First-principles data

Ba$_3$PbTe$_4$ (Pmmm) by r2SCAN+rVV10 => magnetic moment 0.00 μB/atom
Hg$_2$W$_2$O$_7$ (P2/c) by r2SCAN => magnetic moment 0.00 μB/atom
Er3Mn2Co7 (R-3m) by r2SCAN (remark: 4f levels left out) => calculated band gap 0.00 eV
BaAgPb$_4$ (Cmcm) by r2SCAN => density 9.61 g/cm³, energy above competing phases 35 meV/atom, cohesive energy 2.98 eV/atom, states at Fermi level 0.47 per eV per atom
Ag$_4$SiO$_4$ (P4$_2$/n) by r2SCAN => density 6.64 g/cm³, energy above competing phases -9 meV/atom, cohesive energy 4.16 eV/atom
HfZr$_3$ (P6$_3$/mmc), (20$\bar{2}$1) face by the study of adsorption in HSE06 (starting from r2SCAN's structures) => adsorption energy of H by HSE06 -1.22 eV
LiMg$_6$GaO$_8$ (P4/mmm) by HSE06 => calculated band gap with spin-orbit coupling 4.46 eV
V2P3O10 (P21/m) by HSE06 => calculated band gap 1.72 eV